Calculated properties

Compound & Symmetry & Functional & Volume [Å³ per atom] \\
\hline
Ca$_2$BiScO$_6$ & P2$_1$/c & HSE & 12.8 \\